[PET-OMat-S (machine-learned potential)] LiSc2Ga2 (space group P4/mbm, tetragonal), under biaxial strain of +1.2% in the (100) plane: mean atomic volume = 19.7 Å³/atom